DFT results

Ti-doped 3C-SiC (F-43m, 7.6×10²⁰ cm⁻³, 1.56% of Si sites substituted), neutral dopants on a regular lattice, r2SCAN cell of the dopant-free crystal, SOC off by r2SCAN (remark: not checked against measurements) -> band velocity relative to the undoped band's (corrected for the array's band folding, conduction band, at the level that one electron per dopant would reach) 0.94, spectral weight kept by the unfolded band (conduction band, at the level that one electron per dopant would reach) 93 %, share of the band on Ti (conduction band, at the level that one electron per dopant would reach) 7.2 %, share of the band on the replaced atom before doping (conduction band, at the level that one electron per dopant would reach) 1.1 %
GaP (F-43m) at a substitutional Zn doping level of 7.7×10²⁰ cm⁻³ (Ga-site dopant fraction x = 3.12%), neutral dopants on a regular lattice, r2SCAN cell of the dopant-free crystal, SOC off by LAK on r2SCAN geometries (remark: not checked against measurements) -> band velocity relative to the undoped band's (corrected for the array's band folding, at the Fermi surface) 0.98, spectral weight kept by the unfolded band (at the Fermi surface) 93 %, share of the band on Zn (at the Fermi surface) 3.2 %, share of the band on the replaced atom before doping (at the Fermi surface) 0.8 %
MgZnO2 in space group Pmc2₁ doped to 1.3×10²¹ cm⁻³ with In on the Mg sublattice (6.25% of sites), chemically ordered alloy, periodic neutral impurities, r2SCAN lattice of the undoped host, spin-orbit coupling neglected by TASK on r2SCAN geometries (remark: not checked against measurements; the mass is rough, as the band is strongly mixed) -> band velocity relative to the undoped band's (corrected for the array's band folding, at the Fermi surface) 0.89
rutile GeO2 (P42/mnm) doped with Hf on 2.08% of the Ge sites (7.5×10²⁰ cm⁻³), neutral dopants on a regular lattice, r2SCAN cell of the dopant-free crystal, SOC off by TASK on r2SCAN geometries (remark: not checked against measurements) -> band velocity relative to the undoped band's (corrected for the array's band folding, conduction band, at the level that one electron per dopant would reach) 0.98, spectral weight kept by the unfolded band (conduction band, at the level that one electron per dopant would reach) 97 %, share of the band on Hf (conduction band, at the level that one electron per dopant would reach) 0.2 %, share of the band on the replaced atom before doping (conduction band, at the level that one electron per dopant would reach) 1.2 %